κ-Fe3AlC by PBEsol (remark: doubtful) -> transverse elastic wave velocity in the polycrystal 4.558 km/s, Debye temperature from elastic wave velocities 693.0 K
MgZn3Si4N8 (P1) by PET-MAD-S 1.6 (machine-learned potential) -> transverse elastic wave velocity in the polycrystal 5.173 km/s, Debye temperature from elastic wave velocities 783.8 K
monoclinic ordered Hf1.5Zr2.5CN3 (Pm) by PET-OMAD-S (machine-learned potential) -> transverse elastic wave velocity in the polycrystal 3.893 km/s, Debye temperature from elastic wave velocities 563.9 K
monoclinic ordered Ge1.5Si3.5C (Cm) by GFN1-xTB (tight binding) -> transverse elastic wave velocity in the polycrystal 3.929 km/s, Debye temperature from elastic wave velocities 494.5 K